Computed values

At the DFT (PBEsol) level, Co2PtCu [Cm] shows an atomic volume of 12.0 Å³ per atom.